First-principles data

Q: What does HSE give for the (10-10) surface of Ca4RhAu3 [R-3m] (7.2 Å film) (remark: doubtful: it includes the strain energy of another functional's geometry)?
A: The γ_surf is 0.74 J m-2.

Q: What does GGA-PBEsol give for Al-site Ge (GeAl) (4-fold site) in La2ScPt4Al3 [C222] (1 out of 9)?
A: The density of states N(E) averaged over approximately EF ± 0.4 eV is 0.711 states/eV per atom.